BaIr<sub>2</sub>Zn in R-3m, No. 166 was studied in r²SCAN, where its N(E<sub>F</sub>) including spin-orbit coupling equals 0.66 per eV per atom.
Fr2PtP2 in Cmcm was studied in r2SCAN+rVV10 shifted to the HSE06 gap, where its static index of refraction (electronic only) equals 2.69, its high-frequency dielectric constant ε<sub>∞</sub> equals 7.24, its n(589 nm) equals 3.51, its static electronic birefringence equals 0.422, its 589 nm birefringence equals 1.133 and its photon energy at which the direct absorption coefficient reaches 1 μm⁻¹ equals 2.06 eV.
Ag<sub>9</sub>In<sub>2</sub>Sn in P4/mmm, No. 123 was studied in r²SCAN, where its average QTAIM charge of Ag equals -0.12 e, its average QTAIM charge of In equals 0.44 e and its average QTAIM charge of Sn equals 0.25 e.
C<sub>18</sub>H<sub>48</sub>Ge<sub>4</sub>Si in R3, No. 146 was studied in r2SCAN+rVV10, where its principal component of the electric field gradient at the silicon site equals 2.96 ×10²¹ V/m² and its silicon electric field gradient (EFG) asymmetry parameter equals 0.00.
Within r²SCAN, YScCu<sub>2</sub>Ge<sub>2</sub> in P-3m1, No. 164 is found to have an average QTAIM charge of Y of 1.71 e, an average QTAIM charge of Sc of 1.58 e, an average QTAIM charge of Cu of -0.48 e and an average QTAIM charge of Ge of -1.17 e.
Y<sub>7</sub>Ir<sub>2</sub>Se<sub>2</sub> in Imm2, No. 44 was studied in r²SCAN (remark: metallic, and in good metals electrons carry most of the heat), where its bulk-to-shear modulus ratio equals 2.05, its P-wave velocity V<sub>P</sub> equals 4.14 km/s, its shear sound velocity equals 2.25 km/s, its mean sound speed equals 2.51 km/s, its Debye temperature equals 255 K and its κ<sub>min</sub> equals 0.56 W/(m K).
Within r²SCAN, GdPtF<sub>7</sub> in P2<sub>1</sub>/c, No. 14 is found to have a Pt–F nearest-neighbor distance of 1.94 angstrom and a Gd–F nearest-neighbor distance of 2.20 angstrom.
Within r2SCAN+U, Ni<sub>2</sub>CrTi<sub>3</sub>(PO<sub>4</sub>)<sub>6</sub> in R3, No. 146 is found to have a mean atomic volume of 12 Å³ per atom.
ThHfFe<sub>2</sub>H<sub>6</sub> in R-3m, No. 166 was studied in r²SCAN, where its CBM effective mass equals 2.20 m0.
Within r2SCAN+U, RbUPuO6 in C2/m is found to have an E<sub>VBM</sub> − E<sub>VBM</sub>(opposite spin) of 0.62 eV and an opposite-spin conduction band edge above the CBM of 0.55 eV.
MnZrSe<sub>3</sub> in P2<sub>1</sub>/m, No. 11 was studied in r2SCAN+rVV10, where its stiffness coefficient c<sub>44</sub> equals 30.0 GPa, its stiffness coefficient c<sub>55</sub> equals 28.8 GPa, its stiffness coefficient c<sub>66</sub> equals 13.6 GPa, its stiffness coefficient c<sub>15</sub> equals 3.0 GPa, its stiffness coefficient c<sub>25</sub> equals -0.3 GPa and its stiffness coefficient c<sub>35</sub> equals 15.4 GPa.
Within r²SCAN, Mg<sub>2</sub>Ni<sub>3</sub>As in P6<sub>3</sub>/mmc, No. 194 is found to have a ρλ product along the least favorable axis of 32.9 ×10⁻¹⁶ Ω m².